monoclinic Sn₂Ge₅Si (space group Pm, no. 6), +1.5% [100] uniaxial strain / PBE / energy relative to the unstrained cell 1.679 meV/atom / uniaxial stress, positive in tension 1.297 GPa
orthorhombic RuCo₃Si₈ (space group Cmmm, no. 65), (001) biaxial strain, ε = -1.5% / GFN1-xTB (tight binding) / energy relative to the unstrained cell 3.798 meV/atom / mean in-plane stress, positive in tension -2.866 GPa
SiO2 (space group Ima2), +1.5% shear strain between [001] and [100] / Vashishta (force field) / energy relative to the unstrained cell 0.157 meV/atom / shear stress 0.195 GPa
monoclinic Al₆Ga₂P₇N (space group Cm, no. 8), under +4.5% shear between [001] and [010] / PW91 (remark: doubtful: it includes the strain energy of another functional's geometry) / energy relative to the unstrained cell 5.063 meV/atom
monoclinic TaMo₅N₆ (space group C2/m, no. 12), +1.2% [010] uniaxial strain / PET-MAD-S 1.6 (machine-learned potential) / energy relative to the unstrained cell 1.244 meV/atom / uniaxial stress, positive in tension 3.371 GPa
monoclinic Mn₃Co₂Pt₅ (space group P2/m, no. 10), under +3.38% shear between [001] and [010] / SevenNet-l3i5 (machine-learned potential) / energy relative to the unstrained cell 3.840 meV/atom / shear stress 2.594 GPa
ScAlO3 (space group R32), -2% uniaxial strain along [0001] / rigid-ion Morse (force field) / energy relative to the unstrained cell 3.682 meV/atom / uniaxial stress, positive in tension -5.783 GPa
orthorhombic CoNiCu₂ (space group Pmm2, no. 25), -1% [100] uniaxial strain / EAM (force field) / energy relative to the unstrained cell 0.684 meV/atom / uniaxial stress, positive in tension -1.963 GPa
trigonal Ge₅Si₇ (space group P3m1, no. 156), (10-10) biaxial strain, ε = -1% / GFN1-xTB (tight binding) / energy relative to the unstrained cell 2.287 meV/atom / mean in-plane stress, positive in tension -1.595 GPa
orthorhombic platinum monosilicide, ε_biax = +2.4% in the (001) plane, all other strains zero / MACE-MPA-0 (machine-learned potential) / energy relative to the unstrained cell 20.07 meV/atom / mean in-plane stress, positive in tension 8.156 GPa
monoclinic AgIn (space group Pm, no. 6), ε_biax = +1.6% in the (001) plane, all other strains zero / SevenNet-l3i5 (machine-learned potential) / energy relative to the unstrained cell 3.764 meV/atom / mean in-plane stress, positive in tension 1.651 GPa
Fe4PtNi5 (space group P2/m), -1.5% biaxial strain in the (100) plane / SevenNet-0 (machine-learned potential) / energy relative to the unstrained cell 5.080 meV/atom / mean in-plane stress, positive in tension -4.668 GPa